Crystal; Space group; Case; Functional; Remark; Result
beta-gallium(III) oxide; C2/m; Li_Ga-Vac_O, O site with 3 Ga neighbours at a mean 1.91 Å and Ga site with 6 O neighbours at a mean 2.00 Å, magnetic moment 1 μ_B at q = -1 and 0 μ_B at q = -2, metastable configuration at q = -2; DD-r²SCAN; "one charge is never the lowest (negative U); such values missed their lab check"; "relaxation energy in charge state -1, from the equilibrium geometry of charge state -2 2.06 eV; relaxation energy in charge state -2, from the equilibrium geometry of charge state -1 1.41 eV"
wurtzite GaN; P63mc; Fe on Ga's site next to interstitial H, net spin 5 μB at charge +1 and 4 μB at charge 0, in a metastable form at charge +1; DD-r²SCAN; such values missed their lab check; "relaxation energy in charge state +1, from the equilibrium geometry of charge state 0 0.68 eV; relaxation energy in charge state 0, from the equilibrium geometry of charge state +1 1.35 eV"
4H-SiC; P63mc; Mg on Si's site next to a vacancy of Si, on the hexagonal site of Si and the quasi-cubic site of Si, net spin 2 μB at charge -2 and 3 μB at charge -3; HISS; "the same atoms are lower as another defect; the spin is unsure; may be a broken-symmetry spin state; the pair isn't bound at some charges; such values missed their lab check"; "relaxation energy in charge state -2, from the equilibrium geometry of charge state -3 0.30 eV; Huang–Rhys S of the final charge state -2 after a vertical transition at the geometry of charge state -3 4.5; effective phonon frequency ħΩ for charge state -2 in the -2/-3 configuration coordinate diagram 57 meV; relaxation energy in charge state -3, from the equilibrium geometry of charge state -2 0.28 eV; Huang–Rhys S of the final charge state -3 after a vertical transition at the geometry of charge state -2 4.2; effective phonon frequency ħΩ for charge state -3 in the -2/-3 configuration coordinate diagram 54 meV"
baddeleyite-type hafnia; -; Ti_Hf-Vac_O, O site with Hf coordination number 3 and average bond distance 2.08 Å, supercell moment 2 μB for charge 0, 1 μB for charge -1, metastable atomic arrangement for charge -1; HISS; such values missed their lab check; "relaxation energy in charge state 0, from the equilibrium geometry of charge state -1 1.11 eV; Huang–Rhys S of the final charge state 0 after a vertical transition at the geometry of charge state -1 35; effective phonon frequency ħΩ for charge state 0 in the 0/-1 configuration coordinate diagram 26 meV; relaxation energy in charge state -1, from the equilibrium geometry of charge state 0 0.93 eV; Huang–Rhys S of the final charge state -1 after a vertical transition at the geometry of charge state 0 30; effective phonon frequency ħΩ for charge state -1 in the 0/-1 configuration coordinate diagram 25 meV"
rutile titanium dioxide; -; Vac_Ti defect, net magnetization 1 μB (q = -3), 0 μB (q = -4); HSE06; "one charge is never the lowest (negative U); an unsure charge correction; depends on the cell's size; from an extrapolated curve; such values missed their lab check"; "relaxation energy in charge state -3, from the equilibrium geometry of charge state -4 1.37 eV; Huang–Rhys S of the final charge state -3 after a vertical transition at the geometry of charge state -4 39"
silicon; -; Si_i defect, spin-polarized, total moment 1 μB at charge state +1 and 0 μB at charge state 0, not the lowest-energy structure but a metastable one at charge state +1; r2SCAN; "one charge is never the lowest (negative U); such values missed their lab check"; "relaxation energy in charge state +1, from the equilibrium geometry of charge state 0 0.64 eV; relaxation energy in charge state 0, from the equilibrium geometry of charge state +1 0.13 eV"
beta-silicon nitride; -; Al_Si-H_i, net magnetization 1 μB (q = -1), 0 μB (q = -2); DD-r²SCAN; "one charge is never the lowest (negative U); it has rearranged away from the named sites; the pair isn't bound at some charges; such values missed their lab check"; "relaxation energy in charge state -1, from the equilibrium geometry of charge state -2 2.26 eV; relaxation energy in charge state -2, from the equilibrium geometry of charge state -1 1.73 eV"
zinc-blende boron nitride; -; Fe_B defect, net magnetization 5 μB (q = 0), 4 μB (q = -1); HSE06; such values missed their lab check; "relaxation energy in charge state 0, from the equilibrium geometry of charge state -1 0.39 eV; Huang–Rhys S of the final charge state 0 after a vertical transition at the geometry of charge state -1 2.8; effective phonon frequency ħΩ for charge state 0 in the 0/-1 configuration coordinate diagram 126 meV; relaxation energy in charge state -1, from the equilibrium geometry of charge state 0 0.39 eV; Huang–Rhys S of the final charge state -1 after a vertical transition at the geometry of charge state 0 2.8; effective phonon frequency ħΩ for charge state -1 in the 0/-1 configuration coordinate diagram 128 meV"
HZO; Pc; N_i defect, spin-polarized, total moment 0 μB at charge state +3 and 1 μB at charge state +2, not the lowest-energy structure but a metastable one at charge state +3; HISS; such values missed their lab check; "relaxation energy in charge state +3, from the equilibrium geometry of charge state +2 1.62 eV; Huang–Rhys S of the final charge state +3 after a vertical transition at the geometry of charge state +2 41; effective phonon frequency ħΩ for charge state +3 in the +3/+2 configuration coordinate diagram 35 meV; relaxation energy in charge state +2, from the equilibrium geometry of charge state +3 1.54 eV; Huang–Rhys S of the final charge state +2 after a vertical transition at the geometry of charge state +3 34; effective phonon frequency ħΩ for charge state +2 in the +3/+2 configuration coordinate diagram 41 meV"
aluminum nitride; -; Hf_Al defect, net magnetization 0 μB (q = +1), 1 μB (q = 0); DD-r²SCAN; such values missed their lab check; "relaxation energy in charge state +1, from the equilibrium geometry of charge state 0 1.16 eV; Huang–Rhys S of the final charge state +1 after a vertical transition at the geometry of charge state 0 25; effective phonon frequency ħΩ for charge state +1 in the +1/0 configuration coordinate diagram 41 meV; relaxation energy in charge state 0, from the equilibrium geometry of charge state +1 0.88 eV; Huang–Rhys S of the final charge state 0 after a vertical transition at the geometry of charge state +1 19; effective phonon frequency ħΩ for charge state 0 in the +1/0 configuration coordinate diagram 39 meV"
α-aluminum oxide; -; C_Al-Vac_O, spin-polarized, total moment 0 μB at charge state +3 and 1 μB at charge state +2, not the lowest-energy structure but a metastable one at charge state +2; DD-r²SCAN; "it has rearranged away from the named sites; one charge is never the lowest (negative U); an unsure charge correction; such values missed their lab check"; "relaxation energy in charge state +3, from the equilibrium geometry of charge state +2 1.85 eV; Huang–Rhys S of the final charge state +3 after a vertical transition at the geometry of charge state +2 28; effective phonon frequency ħΩ for charge state +3 in the +3/+2 configuration coordinate diagram 59 meV; relaxation energy in charge state +2, from the equilibrium geometry of charge state +3 1.78 eV; Huang–Rhys S of the final charge state +2 after a vertical transition at the geometry of charge state +3 27; effective phonon frequency ħΩ for charge state +2 in the +3/+2 configuration coordinate diagram 58 meV"
baddeleyite (zirconium dioxide); -; As_O defect, O site with Zr coordination number 3 and average bond distance 2.09 Å, supercell moment 0 μB for charge +5, 1 μB for charge +4, metastable atomic arrangement for charge +4; HISS; "it has rearranged away from the named sites; one charge is never the lowest (negative U); such values missed their lab check"; "relaxation energy in charge state +5, from the equilibrium geometry of charge state +4 1.19 eV; Huang–Rhys S of the final charge state +5 after a vertical transition at the geometry of charge state +4 29; effective phonon frequency ħΩ for charge state +5 in the +5/+4 configuration coordinate diagram 35 meV; relaxation energy in charge state +4, from the equilibrium geometry of charge state +5 1.03 eV; Huang–Rhys S of the final charge state +4 after a vertical transition at the geometry of charge state +5 28; effective phonon frequency ħΩ for charge state +4 in the +5/+4 configuration coordinate diagram 30 meV"
bixbyite In2O3; Ia-3; Mg on In's site, on the In site with 6 O neighbours at a mean 2.19 Å, net spin 1 μB at charge 0 and 0 μB at charge -1, in a metastable form at charge -1; HSE06; "the same atoms are lower as another defect; from an extrapolated curve; such values missed their lab check"; "relaxation energy in charge state 0, from the equilibrium geometry of charge state -1 0.82 eV; Huang–Rhys S of the final charge state 0 after a vertical transition at the geometry of charge state -1 23"
cubic Y2O3; Ia-3; Cu on Y's site, on the Y site with 6 O neighbours at a mean 2.28 Å, net spin 2 μB at charge 0 and 1 μB at charge -1, in a metastable form at charge 0; DD-r²SCAN; such values missed their lab check; "relaxation energy in charge state 0, from the equilibrium geometry of charge state -1 1.22 eV; Huang–Rhys S of the final charge state 0 after a vertical transition at the geometry of charge state -1 33; effective phonon frequency ħΩ for charge state 0 in the 0/-1 configuration coordinate diagram 32 meV; relaxation energy in charge state -1, from the equilibrium geometry of charge state 0 1.33 eV; Huang–Rhys S of the final charge state -1 after a vertical transition at the geometry of charge state 0 34; effective phonon frequency ħΩ for charge state -1 in the 0/-1 configuration coordinate diagram 35 meV"
gallium arsenide; -; O_As-Vac_As, spin-polarized, total moment 0 μB at charge state +2 and 1 μB at charge state +1, not the lowest-energy structure but a metastable one at charge state +2; HISS; "one charge is never the lowest (negative U); such values missed their lab check"; "relaxation energy in charge state +2, from the equilibrium geometry of charge state +1 0.58 eV; Huang–Rhys S of the final charge state +2 after a vertical transition at the geometry of charge state +1 49; effective phonon frequency ħΩ for charge state +2 in the +2/+1 configuration coordinate diagram 12 meV; relaxation energy in charge state +1, from the equilibrium geometry of charge state +2 0.38 eV; Huang–Rhys S of the final charge state +1 after a vertical transition at the geometry of charge state +2 43; effective phonon frequency ħΩ for charge state +1 in the +2/+1 configuration coordinate diagram 9 meV"